r²SCAN+rVV10//rev-vdW-DF2 gives CN adlayer/Al-terminated D0₂₃-ZrAl3(110) (1.47 nm² cell) (remark: not checked against measurements; the surface itself rearranges; at best metastable in rev-vdW-DF2; may be far too high, as forms that rebuild the surface were set aside) a mean formation energy per adsorbate (10.2 per nm², against CH4(g), NH3(g) and H2(g)) of 2.50 eV.
r²SCAN+rVV10//rev-vdW-DF2 gives a layer of adsorbed methylcyclopentadienyl on Rh(100) (1.16 nm² cell) (remark: not checked against measurements) a mean formation energy per adsorbate (0.9 per nm², against CH4(g) and H2(g)) of 4.04 eV, a mean formation energy per adsorbate (1.7 per nm², against CH4(g) and H2(g)) of 4.11 eV, a mean formation energy per adsorbate (2.6 per nm², against CH4(g) and H2(g)) of 4.33 eV and a mean formation energy per adsorbate (3.4 per nm², against CH4(g) and H2(g)) of 4.74 eV.
rev-vdW-DF2 predicts that atomic N adlayer on Si/Ti-terminated Ti5Si3(0001) (1.44 nm² cell) (remark: not checked against measurements; the surface itself rearranges; a forced packing, past saturation; the program warned about an electronic state) has a mean formation energy per adsorbate (20.1 per nm², against N2(g)) of -1.40 eV.
optB88-vdW//rev-vdW-DF2 predicts that an adlayer of CH3C on Ir(100) (1.19 nm² cell) has a mean formation energy per adsorbate (0.8 per nm², against CH4(g) and H2(g)) of 0.69 eV, a mean formation energy per adsorbate (3.4 per nm², against CH4(g) and H2(g)) of 0.70 eV, a mean formation energy per adsorbate (5.0 per nm², against CH4(g) and H2(g)) of 0.77 eV, a mean formation energy per adsorbate (6.7 per nm², against CH4(g) and H2(g)) of 0.82 eV, a mean formation energy per adsorbate (7.6 per nm², against CH4(g) and H2(g)) of 0.96 eV and a mean formation energy per adsorbate (8.4 per nm², against CH4(g) and H2(g)) of 1.10 eV.
optB88-vdW//rev-vdW-DF2 predicts that Al-terminated NiAl(100) with an adlayer of O atoms (1.0 nm² cell) (remark: not checked against measurements; the surface itself rearranges; lies above a mixture of thinner and denser layers in rev-vdW-DF2) has a mean formation energy per adsorbate (6.0 per nm², against O2(g)) of -4.62 eV.
rev-vdW-DF2 gives atomic N adlayer on Al/Ru-terminated RuAl(110) (1.01 nm² cell) (remark: not checked against measurements; the surface itself rearranges) a mean formation energy per adsorbate (11.8 per nm², against N2(g)) of -0.20 eV.
rev-vdW-DF2 predicts that an adlayer of CuCp on Al/Cu-terminated η2-CuAl(001) (axes b < c < a) (1.23 nm² cell) (remark: not checked against measurements) has a mean formation energy per adsorbate (0.8 per nm², against Cu(s), CH4(g) and H2(g)) of 5.27 eV, a mean formation energy per adsorbate (1.6 per nm², against Cu(s), CH4(g) and H2(g)) of 5.21 eV, a mean formation energy per adsorbate (2.4 per nm², against Cu(s), CH4(g) and H2(g)) of 5.22 eV, a mean formation energy per adsorbate (3.2 per nm², against Cu(s), CH4(g) and H2(g)) of 5.24 eV, a mean formation energy per adsorbate (4.1 per nm², against Cu(s), CH4(g) and H2(g)) of 5.65 eV and a mean formation energy per adsorbate (4.9 per nm², against Cu(s), CH4(g) and H2(g)) of 5.87 eV.
optB88-vdW//rev-vdW-DF2 gives an adsorbed layer of NH2 on Al-terminated Ni2Al3(10-11) (1.21 nm² cell) (remark: not checked against measurements; the surface itself rearranges; at best metastable in rev-vdW-DF2; may be far too high, as forms that rebuild the surface were set aside) a mean formation energy per adsorbate (14.1 per nm², against NH3(g) and H2(g)) of -0.58 eV.